DFT results

According to DFT-PBEsol, the neutral Ir vacancy in IrCuO₄ (I4₁md, no. 109) (24-atom host supercell) has a near-Fermi-level density of states (DOS, window half-width ≈ 0.4 eV) of 0.627 states/eV per atom.

According to DFT-HSE06, Fe substituting for Ni in NiAgAl₂ (P4/mmm, no. 123) (1 out of 8) has a near-Fermi-level density of states (DOS, window half-width ≈ 0.4 eV) of 0.200 states/eV per atom, a spin polarisation in the vicinity of the Fermi level of -4.21 % and a maximum local spin moment of 2.092 Bohr magnetons.

According to DFT (LDA), a 2D sheet of ZrSeTe (C2/m, no. 12) (1L) has an E_vac − EF of 5.21 eV.

At the DFT-r2SCAN level, Pt4GeSi (P4/mmm) shows an a of 3.956 Å and a cell parameter along the c axis of 6.146 Å.

According to DFT-PBEsol, YBi₅Sc₂O₁₂ (P1, no. 1) has an average volume per atom of 15.3 Å3/atom.

At the DFT-r2SCAN level, the Zr₂Pt₂Ga (010) surface (C2/c, no. 15) (11.2-Å-thick slab) shows an E_vac − EF of 3.76 eV.

According to DFT-PBEsol, a neutral Ir-on-Ta antisite (next to 10 Ir and 2 Ta) in Ta3Ir5 (Cmmm) (32-atom cell) has a near-Fermi-level density of states (DOS, window half-width ≈ 0.4 eV) of 0.609 states/eV per atom.

At the MACE-MPA-0 (machine-learned potential) level, V₂W₅ (C2/m, no. 12) shows an average volume per atom of 15.4 Å3/atom.